DFT results

Formula	System	Method	Remark	ΔE_ads (negative means binding) [eV]
HCl on α-cristobalite SiO2 (101) with 4.9 Si-H groups per square nanometre	coverage 0.61 per nm², intact	HSE06-D3//r²SCAN+rVV10	not checked against measurements	-0.27
MgCp2 adsorbed on Si(100)-(2×1), with one Cl on each dimer atom	coverage 0.85 per nm², intact	rev-vdW-DF2//r²SCAN+rVV10	not checked against measurements	-0.43
PH3/monoclinic HfO2(001) adsorption system, bare surface	coverage 0.95 per nm², intact	rev-vdW-DF2//r²SCAN+rVV10	not checked against measurements; the surface is metastable, as it has a lower form	-0.82
AlEt3 adsorbed on amorphous Al2O3 with 7.2 F per nm²	coverage 0.90 per nm², intact	rev-vdW-DF2//r²SCAN+rVV10	not checked against measurements; partly dissociated, with a bond stretched by over 18%; one small patch, and a learned potential made the glass; counts from the monomer, though the vapour can be largely dimers; the surface is metastable, as it has a lower form; a bond of the surface opens	-1.57